At the ωB97X-D3(BJ) level, the gas-phase ligand exchange TiCl4 + Al(N(CH3)2)3 → Ti(N(CH3)2)Cl3 + Al(N(CH3)2)2Cl shows a reaction entropy ΔS_r (298 K, 1 bar) of 36.9 J/(mol K) and a zero-point vibrational energy contribution to the heat of reaction of 0.5 kJ/mol.
At the r2SCAN+rVV10 level, the reaction [C4H10O3P]* + Mo(CO)6 → [C4H10O3P]Mo(CO)5* + CO at a full inhibitor layer of butylphosphonic acid (bound by BuPO3H2 + OH* → PC4H10O3* + H2O; 3.4 per nm²) on amorphous SiO₂ surface bearing 4.1 OH groups per nm² (lateral cell area: 1.45 nm²) (remark: not checked against measurements; one patch of a glass that a learned potential made; the separated products may be too high; the slab has a lower form) shows a reaction energy from the separated reactants to the separated products of 0.47 eV.
According to GGA-PBEsol, vacancy-compensated Dy-doped Hf₀.₅Zr₀.₅O₂ (monoclinic, P21/c) with 6.25% Dy on cation sites and 1.56% vacancies on O sites (relaxed lattice parameters and positions (zero stress), one Hf₁₅Zr₁₅Dy₂O₆₃ SQS, no configurational averaging) (remark: not checked against measurements) has a ΔE vs. Pca2_1 of -45.6 meV per formula unit.
According to ωB97M-V//ωB97X-D3(BJ), the gas-phase dissociative electron attachment e⁻ + SiH(NsBu2) → Si(NsBu2)⁻ + H (remark: not checked against measurements; a ground state's spin is unsure) has a thermochemical threshold at 0 K of 3.16 eV.
At the BEEF-vdW on rescaled rev-vdW-DF2 geometries level, a single Nb-for-Al substitution in the surface plane of Al₃Sc(111) with mixed Al/Sc termination (remark: the same calculation in rev-vdW-DF2 missed its lab check on pure metals) shows a substitution energy of Nb for Al relative to bulk Nb and bulk Al of 1.48 eV and an E_segr from a like site at 4.9 Å depth to this site (negative if exothermic) of 0.33 eV.
According to ωB97M-V//ωB97X-D3(BJ), gaseous CoF4⁺ (septet, cation of: cobalt tetrafluoride) (remark: the triplet is spin-contaminated, so the true gap may differ much; a ground state's spin is unsure) has an electronic energy of the triplet relative to the septet of 0.35 eV.
According to transition-state theory on HSE06-D3(BJ)//r2SCAN+rVV10, the reaction [C4H9S]* + MoO2Cl2 → Cl* + [C4H9S]MoO2Cl at a full inhibitor layer of butanethiol (bound by BuSH + OH* → C4H9S* + H2O; 3.0 per nm²), less one molecule per cell, on m-ZrO₂(1̄11) hydroxylated with 4.5 bridging OH nm⁻² (1.33 nm² periodic slab, gas held at 10 Pa) (remark: not checked against measurements; no saddle was found; the adsorbed product is only the whole precursor, with a bridging ligand; the products lie above the transition state; with estimated vibrations) has a common logarithm of the net per-site reaction rate in s⁻¹ at 250 °C, competition from other reactions ignored of -6.0, a common logarithm of the net per-site reaction rate in s⁻¹ at 400 °C, competition from other reactions ignored of -0.1 and a common logarithm of the net per-site reaction rate in s⁻¹ at 550 °C, competition from other reactions ignored of 3.4.
At the r2SCAN+rVV10 level, Co(CO)3(NO) adsorbed on bare NiSi(010), in the setting Pnma, whose b is the shortest axis (coverage 0.89 per nm², intact) (remark: partly dissociated, with a bond stretched by over 18%; the thin slab distorts; the surface is metastable, as it has a lower form; a bond of the surface opens) shows a distortion energy of the surface on adsorption of 0.44 eV, a deformation energy of the adsorbate of 4.41 eV, an interaction term of the adsorption energy, with adsorbate and surface in their deformed geometries of -7.90 eV and a dispersion component of the adsorption energy from the nonlocal correlation functional of -0.63 eV.
At the r²SCAN level, interstitial N (Nᵢ) in orthorhombic TiSi (space group No. 62) (remark: not checked against measurements) shows a defect formation energy relative to the lowest-energy N site at the Ti-rich limit where a native defect becomes spontaneous of 1.97 eV, a defect formation energy relative to the lowest-energy N site at the Si-rich limit where a native defect becomes spontaneous of 0.15 eV and a formation energy above that of the most favorable N site, for chemical potentials at the middle of their allowed range of 0.21 eV.
According to r2SCAN-D4/SMD//B3LYP-D4 with no outer waters, the reaction of [MoO₂(O₂)(OH)]⁻ with H₂O₂ in water to give [MoO(O₂)₂(OH)]⁻ and H₂O (ligand, in any protonation state: peroxide) (remark: not checked against measurements, and ωB97M-V/SMD's mean absolute error on binding constants is 8.1 log units) has a decadic logarithm of K_eq at 25 °C of 6.3.
At the r2SCAN + T-matrix and Boltzmann transport level, substitutional H on the O site (H(O)) in alpha-Ga₂O₃ (defects of charge +1 at 1×10²⁰ cm⁻³, no scattering by free electrons or holes, mean over crystal directions) (remark: this method missed its lab check on dopants that give free carriers; the defect's scattering is probably a little low) shows a κ_lat(200 K) of 25.2 W m-1 K-1, a κ_lat(400 K) of 11.2 W m-1 K-1 and a κ_lat(600 K) of 7.32 W m-1 K-1.
At the ωB97M-V/SMD//B3LYP-D4 level, the water-induced splitting of the Si–N linkage of Si(NH₂)₃-N(SiH₃)₂ (a molecular model of silicon nitride) in aqueous media (neat H₂O, associative path, 3 added explicit H₂O) (remark: this method missed its lab check) shows a complexation free energy at 25 °C (reactant complex minus separated reactants) of 14.3 kJ/mol, a Gibbs free energy change at 25 °C from the separated reactants to transition state 1 (Si-O bond-forming step) of 83.7 kJ/mol, a relative free energy ΔG of the adduct IM1 at 25 °C (separated reactants taken as zero) of 1.0 kJ/mol, a Gibbs free energy of the second intermediate (adduct) relative to the separated reactants at 25 °C of 56.6 kJ/mol, a Gibbs energy ΔG of the Si–N bond-breaking transition state TS3 at 25 °C referenced to infinitely separated reactants of 64.7 kJ/mol and a Gibbs free energy of the product complex relative to the separated reactants at 25 °C of -43.6 kJ/mol.
According to a collision-limit estimate on ωB97M-V//PBE0-D3(BJ), the gas-phase reaction Cu(nacnac)(CNMe) → Cu(nacnac) + CNMe (CNMe: methyl isocyanide, nacnac: N,N'-dimethyl-2,4-pentanediiminato) (remark: not checked against measurements) has a maximum possible log10 k∞ at 200 °C, k∞ in s⁻¹ of 2.8, a maximum possible log10 k∞ at 300 °C, k∞ in s⁻¹ of 5.3 and a maximum possible log10 k∞ at 400 °C, k∞ in s⁻¹ of 7.1.
At the GGA-PBEsol level, hexagonal AgMgLa (space group No. 189) (after r2SCAN structural relaxation) shows an areal ballistic conductance for transport normal to the (0001) plane of 0.550 ×10¹⁵ S/m², an areal ballistic conductance for transport normal to the (101̄0) plane of 0.370 ×10¹⁵ S/m², an areal ballistic conductance for transport normal to the (112̄0) plane of 0.376 ×10¹⁵ S/m² and an areal ballistic conductance for transport normal to the (101̄1) plane of 0.516 ×10¹⁵ S/m².
At the ωB97M-V/SMD//B3LYP-D4 level, the cleavage of the Ge–Sn bond by HF in water for the GeH₂(OH)-SnH₃ cluster model of GeSn (3 extra explicit H2O, [etchant] = 1 M, associative alternative to the lowest pathway found) (remark: this method missed its lab check; rough, as a constrained structure stands in for a saddle) shows an activation free energy at 25 °C (largest rise from the reactants or any earlier minimum) of 117.1 kJ/mol.
At the PBE0-D3(BJ)//ωB97X-D3(BJ) level, the gas-phase oxygen transfer RhCp + N2O → RhOCp + N2 (remark: the same calculation in ωB97M-V missed its lab check on activation energies) shows a Δ‡H at 298 K (triplet PES, referenced to separated reactants) of -23.0 kJ/mol.
According to ωB97X-D3(BJ), gaseous SiH(OMe)3⁺ (doublet, cation of: trimethoxysilane) has a ZPE of 3.669 eV.
According to one-shot HSE06 on r2SCAN+rVV10 orbitals and geometries, a free-standing (101) film of 6 cation layers cut from tetragonal (P42/nmc) ZrO2 (indexed on a 3.6 × 3.6 × 5.2 Å cell, bare, doped with 1 Al for Zr and 1 interstitial H per 45 Å² cell, dopants in the outermost cation layer) (remark: not checked against measurements) has an energy of solution of aluminum from corundum and H₂O, forming monoclinic ZrO₂ of -0.305 eV per Al.
At the PBE0-D3(BJ) level, the gas-phase reaction CoCp(C2H4)2 + H2 → CoH(C2H4)2 + CpH shows a magnitude of the imaginary frequency at the transition state of 996 cm-1, a breaking H-H bond length in the transition state of 1.129 Å, an internuclear distance of the partially broken Co-C bond in the activated complex of 2.266 Å, a forming C-H bond length in the transition state of 1.418 Å and a forming Co-H bond length in the transition state of 1.538 Å.
At the PBE0-D3(BJ) level, the gas-phase reaction B(NEtMe)3 + HF → BF(NEtMe)2 + HNEtMe (remark: not checked against measurements) shows a 298 K reaction enthalpy of -61.4 kJ/mol and a ΔrS(298 K, 1 bar) of 54 J/(mol K).
According to rev-vdW-DF2, outdiffusion of fluorine at the Mo₃Si(110) surface with Si termination (F areal density 1.5 nm⁻², from the energetically preferred site 2.15–4.3 Å below the surface to that in the top 2.15 Å) (remark: not checked against measurements) has an E_a (overall, without ZPE) of 0.48 eV, a zero-point energy correction to the barrier of -0.02 eV and an attempt frequency at 300 °C of 6.2e+12 s⁻¹.
At the r2SCAN on r2SCAN+rVV10 geometries level, a Cl atom (in ClSi; bonded to Si) of reacted SiCl4 (split into ClSi (on Mo) and 3 × Cl (on Mo)) on bare Mo(110) (coverage 0.89 per nm²) (remark: other products may be lower) shows a ground-state QTAIM charge of Cl of -0.75 e, a Bader charge of Cl with the core hole (hole charge included) of -0.08 e and an adsorbate's uptake of Bader electrons in response to core ionisation (overstates the charge transfer) of 0.87.
At the r2SCAN + T-matrix and Boltzmann transport level, substitutional Fe on the In site (Fe(In)) in cubic In₂O₃ (S6-symmetric In site, charge +2, 3 unpaired electrons, no free-carrier scattering, 1e20 defects/cm³) (remark: this method missed its lab check on dopants that give free carriers; leaves out scattering by the defect's spin or reorientation; the change in the bonds probably reaches beyond the atoms calculated) shows a lattice thermal conductivity at room temperature with defect scattering from the mass difference only of 13.1 W m-1 K-1.
According to RPBE, cubic NbN (space group No. 225) ([111] tensile deformation with full transverse and shear relaxation) (remark: not checked against measurements; in r2SCAN the structure is unstable, or nearly so, even before it's strained; another distortion may set in much earlier; earlier instabilities weren't tested) has an engineering strain at the peak of the tensile stress–strain curve of 50 %.